DFT results

Ta5Nb2 in I4/mmm by PBEsol => volume per atom 17.6 Å³ per atom
ordered Zr2Al0.5In0.5 in Pmmn by r2SCAN => volume per atom 21.5 Å³ per atom
MgCu2Zn3O6 in P31m by PBEsol => volume per atom 11.6 Å³ per atom
MgZn5S3Te3 in P3m1, +1.5% uniaxial deformation along [11-20] by PET-OMAD-S+D3(BJ) (machine-learned potential) => volume per atom 23.4 Å³ per atom
WTi2Mo2C5 in R3m by r2SCAN => volume per atom 10.3 Å³ per atom
Ti2Ta2Nb2C3 in C2/m by PBEsol => volume per atom 13.4 Å³ per atom
BAl4P4As in R3m by HSE06 => volume per atom 19.2 Å³ per atom
Cu2SiSe4 in I-42m, (110) in-plane biaxial strain of +1.6% by r2SCAN => volume per atom 22.4 Å³ per atom
YAg3Al2 in Cmmm by PET-OMat-S (machine-learned potential) => volume per atom 19.3 Å³ per atom
MgTaOs2 in P4/mmm by vdW-DF => volume per atom 16.3 Å³ per atom
Ru6Ga5P in Immm by PBEsol => volume per atom 13.1 Å³ per atom
Yb2O2S in P-3m1, at 6 GPa by HSE06 => volume per atom 14.7 Å³ per atom